Computed values

When an ordered monolayer of the amine C4H11N (R-NH2 → RNH2*, R = butyl) on pristine Cu(110) (5.58 molecules/nm², 1 per cell) is calculated with rev-vdW-DF2 (remark: this kind of calculation missed its lab check), the monolayer thickness (from the uncoated surface's top atom to the molecules', not counting H) is 7.1 Å.
When an ordered monolayer of the phosphonic acid C6H6F9O3P (R-PO(OH)2 → RPO3H* + H*, R = 1H,1H,2H,2H-perfluorohexyl, H* on a surface anion) on clean rutile SnO<sub>2</sub>(110) (3.11 molecules/nm², 2 per cell) is calculated with rev-vdW-DF2 (remark: this kind of calculation missed its lab check; sensitive to the slab's thickness; a proton has passed between the heads, so the equation gives their average form), the monolayer thickness (from the uncoated surface's top atom to the molecules', not counting H) is 8.3 Å.
We ran rev-vdW-DF2 on an ordered monolayer of the phosphonic acid C18H39O3P (R-PO(OH)2 → RPO3H* + ½ H2, R = octadecyl) on clean (001) surface of tetragonal, β-Mo<sub>2</sub>N-structured W<sub>2</sub>N (3.64 molecules/nm², 2 per cell) (remark: this kind of calculation missed its lab check) and found that its monolayer thickness (from the uncoated surface's top atom to the molecules', not counting H) is 17.4 Å.
We ran rev-vdW-DF2 on an ordered monolayer of the carboxylic acid C13H26O2 (R-COOH → RCOO* + ½ H2, R = dodecyl) on bare WC(0001), ending in W (3.9 molecules/nm², 2 per cell) (remark: this kind of calculation missed its lab check; a carboxylate has bent over, and binds through its carbon too) and found that its monolayer thickness (from the uncoated surface's top atom to the molecules', not counting H) is 12.9 Å.
When an ordered monolayer of the sulfonic acid C12H26O3S (R-SO3H → RSO3* + H*, R = dodecyl, H* on a surface anion) on bare tetragonal SrTiO3(001), SrO-ended (2.2 molecules/nm², 2 per cell) is calculated with rev-vdW-DF2 (remark: this kind of calculation missed its lab check), the monolayer thickness (from the uncoated surface's top atom to the molecules', not counting H) is 9.4 Å.
We ran rev-vdW-DF2 on an ordered monolayer of the phosphonic acid C7H9O3P (R-PO(OH)2 → RPO3H* + H*, R = benzyl, H* on a surface anion) on bare α-Al2O3(0001) (5.11 molecules per nm², 2 per cell) (remark: this kind of calculation missed its lab check; protons moved, so the layer isn't quite the equation's product; the molecules pull a cation off the surface, and may etch it) and found that its monolayer thickness (from the uncoated surface's top atom to the molecules', not counting H) is 7.9 Å.
We ran rev-vdW-DF2 on an ordered monolayer of the phosphonic acid C12H11O3P (R-PO(OH)2 → RPO3H* + ½ H2, R = biphenyl-4-yl) on bare Ta(110) (3.72 molecules per nm², 2 per cell) (remark: this kind of calculation missed its lab check) and found that its monolayer thickness (from the uncoated surface's top atom to the molecules', not counting H) is 10.4 Å.
When an ordered monolayer of the sulfonic acid C4H10O3S (R-SO3H → RSO3* + H*, R = butyl, H* on a surface anion) on hexagonal La<sub>2</sub>O<sub>3</sub>, clean (0001) surface (3.74 molecules/nm², 2 per cell) is calculated with rev-vdW-DF2 (remark: this kind of calculation missed its lab check; includes a rearrangement of the surface), the monolayer thickness (from the uncoated surface's top atom to the molecules', not counting H) is 7.0 Å.
We ran rev-vdW-DF2 on an ordered monolayer of the sulfonic acid C8H18O3S (R-SO3H → RSO3* + ½ H2, R = octyl) on pristine Pt(111) (5 molecules/nm², 1 per cell) (remark: this kind of calculation missed its lab check; includes a rearrangement of the surface) and found that its monolayer thickness (from the uncoated surface's top atom to the molecules', not counting H) is 11.7 Å.
We ran rev-vdW-DF2 on an ordered monolayer of the carboxylic acid C13H10O2 (R-COOH → RCOO* + H*, R = biphenyl-4-yl, H* on a surface anion) on bare GaN(10-10) (2.43 molecules per nm², 2 per cell) (remark: this kind of calculation missed its lab check) and found that its monolayer thickness (from the uncoated surface's top atom to the molecules', not counting H) is 6.9 Å.
When an ordered monolayer of the alcohol C12H26O (R-OH → RO* + H*, R = dodecyl, H* on a surface anion) on clean rutile TiO<sub>2</sub>(110) (2.61 molecules/nm², 1 per cell) is calculated with rev-vdW-DF2 (remark: this kind of calculation missed its lab check; sensitive to the slab's thickness), the monolayer thickness (from the uncoated surface's top atom to the molecules', not counting H) is 7.7 Å.
We ran rev-vdW-DF2 on an ordered monolayer of the sulfonic acid C12H26O3S (R-SO3H → RSO3* + ½ H2, R = dodecyl) on bare Au(111) (3.92 molecules per nm², 2 per cell) (remark: this kind of calculation missed its lab check; without the herringbone reconstruction) and found that its monolayer thickness (from the uncoated surface's top atom to the molecules', not counting H) is 13.8 Å.
When an ordered monolayer of the aminosilane C11H19NSi (O-H* + R-SiMe2(NMe2) → O-SiMe2R* + HNMe2, R = benzyl) on 4H-SiC(0001), with one OH on each top Si atom (3.05 molecules per nm², 2 per cell) is calculated with rev-vdW-DF2 (remark: this kind of calculation missed its lab check; on the hexagonally stacked one of this polytype's two terraces), the monolayer thickness (from the uncoated surface's top atom to the molecules', not counting H) is 6.8 Å.
When an ordered monolayer of the thiol C12H10S (R-SH → RS* + ½ H2, R = biphenyl-4-yl) on pristine Rh(111) (4.02 molecules/nm², 2 per cell) is calculated with rev-vdW-DF2 (remark: this kind of calculation missed its lab check), the monolayer thickness (from the uncoated surface's top atom to the molecules', not counting H) is 9.2 Å.